At the r²SCAN+rVV10 level, a Br atom (bonded to Br, and to Al of the surface) of intact adsorbed Br2 on Al2O3(0001) (α phase, clean surface) (θ = 0.73 nm⁻²) shows a length of the Br–Br bond of 2.36 Å, a bromine–aluminum bond distance to the surface of 2.51 Å and a height above the topmost non-hydrogen atom of the adsorbate-free surface of 2.3 Å.